First-principles data

compound; system; method; remark; soft-mode frequency along a [cm-1]; soft-mode frequency along b [cm-1]; soft-mode frequency along c [cm-1]; soft-mode share of the ionic permittivity along a; soft-mode share of the ionic permittivity along b; soft-mode share of the ionic permittivity along c
rocksalt MgO with 4 Mg replaced by Be in a supercell of 16 formula units; one quasi-random cell, (111) film clamped to the lattice of NbN, space group P1, pseudocubic axes a ≤ b ≤ c; DFT (LDA); "the same calculation in r2SCAN+rVV10 missed its lab check; the rock-salt cell is probably only metastable; the rock-salt cell is far from its ideal form; for one orientation of the dopants; r2SCAN+rVV10 missed a lab check of how strain shifts anatase's soft mode"; 656; 239; 128; 0.12; 0.08; 0.39
Hf-alloyed SrTiO3 perovskite with 1 Hf on the Ti sublattice per 4 formula units; P1 phase, (001) film, biaxial strain of -1%, a ≤ b in pseudocubic notation; DFT (PBEsol); "the same calculation in r2SCAN+rVV10 missed its lab check; functionals give different space groups; for one orientation of the dopants; the cell is polar, so this may be a frozen ferroelectric's response; r2SCAN+rVV10 missed a lab check of how strain shifts anatase's soft mode; omits the quantum motion that keeps real SrTiO3 non-polar"; 28; 29; 162; 0.19; 0.23; 0.36
Ca-doped Sr2TiO4 (Ruddlesden-Popper phase, 1 Sr replaced per 4 formula units); stress-free, space group Cm, the ideal Ruddlesden-Popper cell's axes a ≤ b; DFT (PBEsol); "the same calculation in r2SCAN+rVV10 missed its lab check; the cell is polar, so this may be a frozen ferroelectric's response"; 130; 132; 218; 0.33; 0.13; 0.21
a (001) superlattice of perovskite SrTiO3 and BaTiO3; 1 and 1 cation planes in turn, stress-free, space group Cm, pseudocubic axes a ≤ b; DFT (PBEsol); "the same calculation in r2SCAN+rVV10 missed its lab check; the cell is polar, so this may be a frozen ferroelectric's response; omits the quantum motion that keeps real SrTiO3 non-polar"; 95; 95; 125; 0.15; 0.15; 0.73
Zr-alloyed CaTiO3 perovskite with 2 Zr on the Ti sublattice per 8 formula units; P21, one SQS, σij = 0, pseudocubic frame with a ≤ b ≤ c; r²SCAN+rVV10; "this method missed its lab check; functionals give different space groups"; 46; 104; 114; 0.94; 0.44; 0.39
perovskite-type SrHfO3 with 2 Al on the Hf sublattice and 1 vacancy on the O sublattice per 8 formula units; lowest arrangement found, stress-free, space group Amm2, pseudocubic axes a ≤ b ≤ c; r²SCAN+rVV10; this method missed its lab check; 82; 82; 132; 0.11; 0.11; 0.24
SrHfO3 perovskite (1 Al replacing Hf, 1 H interstitial, 8-f.u. cell); stress-free P1 cell, most stable ordering found, pseudocubic frame with a ≤ b ≤ c; DFT (LDA); "the same calculation in r2SCAN+rVV10 missed its lab check; the cell is polar, so this may be a frozen ferroelectric's response"; 59; 59; 59; 0.10; 0.18; 0.19
rutile TiO2 with 1 Ti replaced by Si in a supercell of 8 formula units; (110) film, -2% biaxial strain, space group C2/m, ideal rutile axes with a ≤ b; DFT (LDA); "the same calculation in r2SCAN+rVV10 missed its lab check; for one orientation of the dopants; r2SCAN+rVV10 missed a lab check of how strain shifts anatase's soft mode; undoped rutile TiO2 comes out much too soft"; 86; 86; 245; 0.20; 0.20; 0.18
Ba-alloyed SrTiO3 perovskite with 4 Ba on the Sr sublattice per 8 formula units; one quasi-random cell, (001) film clamped to the lattice of LaNiO3, space group P42mc, pseudocubic axes a ≤ b; r²SCAN+rVV10; "this method missed its lab check; functionals give different forms of the perovskite cell; for one orientation of the dopants; the cell is polar, so this may be a frozen ferroelectric's response; r2SCAN+rVV10 missed a lab check of how strain shifts anatase's soft mode; omits the quantum motion that keeps real SrTiO3 non-polar"; 224; 224; 172; 0.64; 0.64; 0.50
rutile TiO2 with 1 Ti replaced by Zr in a supercell of 16 formula units; stress-free, space group Fmmm, the ideal rutile cell's axes a ≤ b; DFT (LDA); "the same calculation in r2SCAN+rVV10 missed its lab check; functionals disagree on whether it's polar; undoped rutile TiO2 comes out much too soft"; 52; 52; 53; 0.19; 0.19; 0.56
anatase TiO2:Si (2 Si_Ti per 8 f.u.); SG C2/m, 1 SQS cell, unstressed, ideal-anatase axes a ≤ b; r²SCAN+rVV10; this method missed its lab check; 160; 228; 223; 0.11; 0.26; 0.17
TiO2 in the rutile structure; (101) film strained 50% of the way to the lattice of WO2, space group P1, the ideal rutile cell's axes; r²SCAN+rVV10; "this method missed its lab check; its symmetry isn't settled; r2SCAN+rVV10 missed a lab check of how strain shifts anatase's soft mode; undoped rutile TiO2 comes out much too soft"; 98; 84; 98; 0.27; 0.16; 0.25